First-principles data

baddeleyite-type hafnium oxide, sulfur–magnesium defect pair (S_O–Mg_Hf), charge +2, at a 3-fold site of O, C1 symmetry, local vibrational mode: the 2nd highest of 2, mainly a stretch of O-S
functional: HSE06 at r2SCAN's lattice
remark: its lab check passed, but had no case like this; may lie within the host's longitudinal optical band
harmonic frequency: 876 cm⁻¹

amorphous SiO2 surface with 4.1 OH groups per nm², loss peak (mostly the bend of OH bonded to Mo and Si) in the infrared difference spectrum (after less before, reacting groups only, field normal to the surface, 20 cm-1 line width) of the step O-H* + O-MoOCl3* → (O)2MoOCl2* + HCl (earlier: MoOCl4 binds at O-H and loses Cl as HCl), supercell cross-section 1.5 nm²
functional: r2SCAN+rVV10
remark: such values missed their lab check in r2SCAN+rVV10; one small patch, and a learned potential made the glass; the product may have lower forms
harmonic vibrational frequency: 1223 cm⁻¹

Nb adatom on Cu(110)
functional: r2SCAN+rVV10
remark: this method missed its lab check on metal adatoms; the adatom is metastable, as it's lower once it enters or rearranges the surface; functionals disagree on its spin
Eb of the adatom relative to the free atom (negative = bound): -4.273 eV

neutral complex [WO(C7H4O3)(OH)2(H2O)] in water, distorted octahedral, singlet, ligand bound by 1 carboxyl O and 1 phenolic O; ligand, in any protonation state: salicylate
functional: ωB97M-V/SMD//B3LYP-D4 with no outer waters
W–ligand phenolic O Wiberg bond index: 0.73
Wiberg bond order between tungsten and the coordinated carboxyl oxygen: 0.57
Wiberg index of the tungsten–oxo bond: 1.82
W–OH Wiberg bond index: 0.90
Wiberg bond index between tungsten and the aqua ligand: 0.19

4H-SiC (P63mc), S on C's site next to S on C's site, 4H polytype, charge +1, spin 1/2, on the hexagonal site of C and the quasi-cubic site of C, about Cs symmetry, nucleus: S with 4 Si at 2.17 to 2.55 Å, part of the defect, 3.36 Å from the atom with the most spin
functional: r2SCAN on HSE06 geometries
³³S quadrupolar coupling constant CQ: 10.4 MHz
site spin magnetisation (Voronoi-cell integration): 0.002 electrons

the intermediate in the aqueous cleavage of the Si-H bond of Si(SiH3)(SnH3)(OH)-H (a cluster model of SiGeSn) by F⁻, 3 further explicit waters, etchant at 1 mol/L, associative path; at this point: adduct
functional: ωB97M-V/SMD//B3LYP-D4
Si-H Wiberg bond order (bond to the leaving group): 0.77
IAO partial charge of the central Si: 0.80 e
charge of the departing H atom in the intrinsic atomic orbital basis: -0.28 e
Wiberg bond order of the new Si–F bond: 0.36

zirconium silicate (ZrSiO4) (I4_1/amd, #141), vanadium-on-silicon substitution
functional: r2SCAN
nearest-neighbour V–O distance, charge state +1: 1.70 Å
off-center displacement of V (charge state +1): 0.00 Å
nearest-neighbour V–O distance, charge state 0: 1.76 Å
off-center displacement of V (charge state 0): 0.00 Å
nearest-neighbour V–O distance, charge state -1: 1.83 Å
off-center displacement of V (charge state -1): 0.00 Å

N vacancy plus H close to the interface between Si3N4 and a polar face of Al0.25Ga0.75N, site in Al0.25Ga0.75N, distance to interface 1 = 1.4 Å, Al0.25Ga0.75N(0001) metal face next to Si3N4
functional: HSE06
remark: one site in one model
integrated spin density in charge state -1: 1 μ_B
shortest bond length of the H atom, to Ga, charge state -1: 1.642 Å
IAO charge of the H atom, charge state -1: -0.14 e
Hirshfeld spin moment of the Ga atom carrying the most spin, charge state -1: 0.21 μ_B

aqueous reaction Si(NH2)2(OH)-N(SiH3)2 + HF + H3PO4 (Si–N cleavage, silicon nitride cluster model), extra explicit H2O: 3, etchant: 1 mol/L, preassociated, mechanism: associative
functional: ωB97M-V/C-PCM//B3LYP-D4
remark: this method missed its lab check; in ωB97M-V/SMD it lies below a neighboring minimum, so is no barrier from that side
ΔG of TS1 for Si-O bond formation at 25 °C with respect to the separate reactants: 7.5 kJ mol⁻¹

fluorinated anatase TiO2(101), with 5.2 terminal F and 5.2 bridging F per nm², after replacing 5.2 O per nm² by 2 F each, 1.16 nm² cell
functional: rev-vdW-DF2//r2SCAN+rVV10
remark: a rebuilt layer, which a real surface needn't reach
vacuum level offset between the modified and unmodified surfaces (modified minus unmodified), referenced to the bulk-like region of the slab: 0.02 eV

distorted cubic TaN(100) without adsorbates, N atom (in C12H30N4W; bonded to 2 C and W) of reacted W(NtBu)2(NMe2)2 (split into C10H24N3W (on N and Ta) and C2H6N (on Ta)), adsorption density 0.65 nm⁻²
functional: r2SCAN ΔSCF on r2SCAN+rVV10 geometries
remark: its lab check passed, but had no case like this; the thin slab distorts; the surface is metastable, as it has a lower form; the slab is probably too thin, so it may be 0.4 eV off; other products may be lower; the hole is probably overscreened in this small cell
EB(N 1s) (EF = 0, calibrated to one experimental line): 398.81 eV
XPS chemical shift of N 1s from the substrate component: 0.39 eV
final-state contribution to the N 1s core-level shift relative to the substrate peak: 1.11 eV

W(110)-electrode/monoclinic HfO2(010)/W(110)-electrode structure, O atom (bonded to 3 Hf at 2.07 to 2.16 Å; 4.0 Å from the defect's centre; 4.4 Å into the monoclinic HfO2(010) from the electrode's outer plane) at C on O's site (1.4 Å outside the electrode's outer plane) in a stack
functional: LAK ΔSCF on r2SCAN geometries
remark: atoms' shifts narrowly missed their lab check; one small model of the interface; atoms move off their sites; the oxide's binding energies are probably too high
O 1s core-electron binding energy (CEBE) from the Fermi level, with one-line calibration to experiment: 530.77 eV

C_O near the a-HfO2/a-In3GaZn2O8 interface, depth in a-In3GaZn2O8 = 2.5 Å, relative to interface 1
functional: HISS
remark: one site in one model; the glass itself may hold the carrier; includes a wider rearrangement of the stack; its depth differs with its charge; the same calculation in HSE06 missed its lab check
Et − Ev (+6/+4), a-In3GaZn2O8: 3.09 eV
Et − Ev (+4/+2), a-In3GaZn2O8: 3.09 eV

O vacancy with added N near the interface of amorphous SiO2 on β-Ga2O3(-201), interface 1, 1.0 Å deep in β-Ga2O3
functional: HSE06
remark: one site in one model; a metastable level; the passivant doesn't stay bonded at the defect; the defect moves or rebonds away from this site; includes a wider rearrangement of the stack; this method missed its lab check
(+4/+3) charge transition level above the VBM of β-Ga2O3: 2.12 eV

SiH3(NiPr2) adsorbed on bare bixbyite In2O3(111), coverage 0.56 per nm², intact
functional: r2SCAN+rVV10
remark: at best metastable, as a reacted form is lower in r2SCAN+rVV10
slab deformation energy: 0.76 eV
molecular deformation energy on adsorption: 2.47 eV
adsorbate-slab interaction energy, excluding deformation energies: -4.51 eV
nonlocal dispersion component of E_ads: -0.65 eV

bare ruthenium (0001) substrate, band of the antisymmetric deformation of CH3 bonded to N (the lower in wavenumber of 2 such; 2 modes per cell) at the reacting site after the step Ti(NMe2)4 → Ti(NMe2)3* + NMe2*, supercell cross-section 1.0 nm²
functional: rev-vdW-DF2
remark: not checked against measurements; the product may have lower forms
IIR per cell (E ⊥ surface): 0.5 km/mol

HZO (HfZrO4) (P2_1, #4), erbium-on-zirconium substitution, atomically ordered alloy
functional: r2SCAN with HSE06 band edges + a polaron self-interaction correction
remark: a charge may not be stable; the host's gap may be too narrow; the carriers probably lie mostly on the host's atoms; this method missed its lab check; 4f levels left out
(+1/0) defect level above the top of the valence band: 0.73 eV
(+1/0) defect level below the bottom of the conduction band: 4.97 eV
(0/-1) defect level above the top of the valence band: 0.76 eV
(0/-1) defect level below the bottom of the conduction band: 4.95 eV

α-Al2O3 (R-3c), Mg on Al's site next to Zn on Al's site, in its lowest form at each charge
functional: HSE06
remark: not checked against measurements
defect relaxation volume in charge state +1 at EF = E_VBM: 10.3 Å3
relaxation volume in charge state +1 with the Fermi level at the conduction band minimum: 18.5 Å3

Zr_i in amorphous ZrB2, largest-void insertion with ionic relaxation, mean of the per-site values
functional: r2SCAN
remark: a learned potential made the glass
Zr Bader charge at the local minimum: 1.20 e
VB(Zr), relaxed site: 14.3 Å3
on-site magnetic moment of zirconium in its relaxed configuration: 0 μ_B
d_min(Zr–X) at rest, X = any neighbouring atom: 2.30 Å

a-Si3N4 (4.3 F nm⁻², 4.3 NH nm⁻²), etch step (*N)3SiF + CF4(g) → (*N)2SiF2 + *N(CF3) (CF4 breaking the Si-N back bond), Si site, starting coordination 1 F (1.58 Å) + 3 N (1.73, 1.77, 1.80 Å), rupture of the 1.73 Å bond, lateral cell area 1.16 nm²
functional: HSE06-D3(BJ)//r2SCAN+rVV10
remark: one patch of a glass that a learned potential made; one site of one small amorphous model; the surface is metastable, as it has a lower form
calculated Eg of the thin slab before reaction, surface states included: 4.97 eV
highest occupied orbital energy of the initial slab on the absolute vacuum scale: -6.93 eV
vacuum-referenced lowest unoccupied eigenvalue of the slab prior to the step: -1.96 eV

wurtzite ZnO (P63mc), Ag on Zn's site next to Sn on Zn's site, in its lowest form at each charge
functional: r2SCAN
remark: not checked against measurements
lowest principal value of the defect elastic dipole, q = +2, Fermi energy at the valence-band maximum (expansion positive): 14.2 eV
middle eigenvalue of the elastic dipole tensor, charge state +2, EF at the valence band maximum (positive for lattice expansion): 18.6 eV
maximum principal elastic dipole, charge +2, EF − E_VBM = 0 (positive for expansion): 23.1 eV

gaseous RhCp(NH3), name: ammine(cyclopentadienyl)rhodium
functional: CCSD(T)//ωB97X-D3(BJ)
remark: not checked against measurements; spin-contaminated; the ion is at best metastable
anion vertical detachment energy (after anion rearrangement): 0.65 eV

Si at the Hf site near the interface of orthorhombic Hf0.5Zr0.5O2(100) on a-SiO2, at a depth of 6.3 Å inside the orthorhombic Hf0.5Zr0.5O2, measured from interface 1, with 7 O nearest neighbours
functional: r2SCAN
remark: one site in one model; a metastable level in HSE06; involves a charge at which the stack's own anions bond to each other; the same calculation in HSE06 missed its lab check
(+2/+1) charge transition level above the VBM of orthorhombic Hf0.5Zr0.5O2: 0.35 eV

Co (P63/mmc), F migration by the interstitial mechanism, ferromagnetic
functional: r2SCAN on rescaled RPBE geometries
remark: not checked against measurements; this functional tends to overestimate metals' moments
migration energy for three-dimensional diffusion excluding zero-point energy: 0.41 eV
Em for 3D diffusion (incl. RPBE ZPE): 0.38 eV

Si_Al near the a-Al2O3/a-SiO2 interface, z = 1.7 Å into a-Al2O3 (z = 0 at interface 2), bonding neighbors: 4 O
functional: HSE06
remark: one site in one model
integrated spin density in charge state -1: 0.00 μ_B
shortest bond length of the Si atom, to O, charge state -1: 1.644 Å
IAO charge of the Si atom, charge state -1: 1.17 e

amorphous In-Ga mixed oxide with a molar In-to-Ga ratio of 1:2, O atom (bonded to 3 Ga; 2.59 Å from the defect) at an O vacancy holding one H (charge -1; as H on metal; the missing O was bonded to 1 In and 2 Ga; nearest metals Ga at 1.6 Å, In at 1.7 Å, Ga at 2.1 Å, Ga at 3.2 Å and Ga at 3.8 Å)
functional: r2SCAN
remark: such values missed their lab check; a learned potential made the glass; metals trap two of the electrons, and in HSE06 such forms are almost never as stable as charge +1
¹⁷O NMR quadrupolar coupling parameter C_Q: 5.24 MHz
asymmetry ηQ of the quadrupole coupling tensor: 0.24

Mg-for-Mo substitution in a freestanding 2H-phase MoSe2 monolayer
functional: r2SCAN+rVV10
remark: such values missed their lab check
(+1/0) defect level above the top of the valence band: -0.05 eV
(+1/0) defect level below the bottom of the conduction band: 1.62 eV
charge-state transition energy E(+1/0) on the absolute vacuum scale: -5.63 eV
(0/-1) defect level above the top of the valence band: 0.70 eV
(0/-1) defect level below the bottom of the conduction band: 0.87 eV
charge-state transition energy E(0/-1) on the absolute vacuum scale: -4.88 eV

non-crystalline In–Ga–Zn oxide with [In]:[Ga]:[Zn] = 3:2:1, O atom (bonded to 3 In and 1 Ga at 2.13 to 2.26 Å), pristine, quenched model 3
functional: HSE06 on r2SCAN geometries
remark: such values missed their lab check; a learned potential made the glass
¹⁷O NMR quadrupolar coupling parameter C_Q: 2.60 MHz

Mg-Mo co-doped wurtzite GaN with 37.5% Mg and 12.5% Mo on the cation sites, zero stress, one Ga24Mg18Mo6N48 special quasirandom structure (SQS)
functional: HSE06
remark: not checked against measurements
electromechanical coupling coefficient k_t²: 5.0 %

Si-O bond breaking by F⁻ in the water-solvated Si(CH3)(OH)2-OSiH3 cluster model of a low-dielectric-constant organosilicate, cluster-continuum, 1 added explicit waters, etchant at 1 M, addition–elimination via an adduct
functional: LC-ωPBE-D3(BJ)/SMD//B3LYP-D4
remark: this method missed its lab check; with so few waters the separated reactants lie too high, so the etchant seems too reactive
Gibbs free energy of the reactant complex relative to the separated reactants at 25 °C: -12.4 kJ mol⁻¹
ΔG of TS1 for Si-F bond formation at 25 °C with respect to the separate reactants: 20.5 kJ mol⁻¹
relative Gibbs energy of the intermediate adduct (25 °C, separated reactants taken as zero): 11.5 kJ mol⁻¹
Gibbs energy at 25 °C of the second transition state, where the silicon–oxygen bond breaks, referenced to infinitely separated reactants: 34.7 kJ mol⁻¹
relative Gibbs energy of the post-reaction complex (25 °C, separated reactants as zero): 7.7 kJ mol⁻¹

reaction NiCp(NO)* → Ni(NO)* + (Cp)* on Ni-terminated δ-Ni2Si(100) (axes b < a < c) precovered with 3.8 Cl per nm², cell cross-section 1.05 nm^2
functional: RPBE//rev-vdW-DF2
remark: the barrier may be too high, as the path starts above the reactants' lowest state; the layer rearranges into a higher form than its reference, and a lower one may exist
transition-state energy referenced to the vapour-phase reactant: 0.54 eV
change in apparent activation energy relative to the clean surface, both measured from the gas phase: 0.88 eV

c-boron nitride, nitrogen-on-boron antisite defect, charge -1, spin 1/2, about Cs symmetry, nucleus: B with 4 N at 1.54 to 1.56 Å, 4.23 Å from the atom with the most spin, mean of 2 alike
functional: r2SCAN on HSE06 geometries
remark: in a test radical the isotropic part was over 25% off the all-electron value
¹¹B isotropic HFCC: 2.78 MHz
¹¹B anisotropic hyperfine constant b (A∥ = a + 2b): 0.93 MHz